DFT results

At the hybrid DFT (HSE06) level, rhombohedral lanthanum aluminate (temperature: 600) shows a HSE06 BTE lattice thermal conductivity κL in the best-conducting direction at 600 K of 5.65 W/(m K), a HSE06-BTE average κ_lat at 600 K with no isotope scattering of 4.98 W/(m K), a 4-phonon scattering normalised by total scattering for heat-transporting modes at 600 K (phonon Boltzmann equation, HSE06 hybrid DFT) of 18.0 %, a Λ50 at 600 K (phonon BTE, HSE06) of 1.6 nm, an a-axis lattice thermal conductivity at 600 K (BTE, HSE06) of 4.64 W/(m K) and a b-axis lattice thermal conductivity at 600 K (HSE06, phonon BTE) of 4.64 W/(m K).

According to hybrid DFT (HSE06), YVO4 (I41/amd) (temperature: 600) has a HSE06 BTE lattice thermal conductivity κL in the best-conducting direction at 600 K of 5.81 W/(m K), a HSE06-BTE average κ_lat at 600 K with no isotope scattering of 4.55 W/(m K), a 4-phonon scattering normalised by total scattering for heat-transporting modes at 600 K (phonon Boltzmann equation, HSE06 hybrid DFT) of 13.7 %, a Λ50 at 600 K (phonon BTE, HSE06) of 9.2 nm, an a-axis lattice thermal conductivity at 600 K (BTE, HSE06) of 3.92 W/(m K) and a b-axis lattice thermal conductivity at 600 K (HSE06, phonon BTE) of 3.92 W/(m K).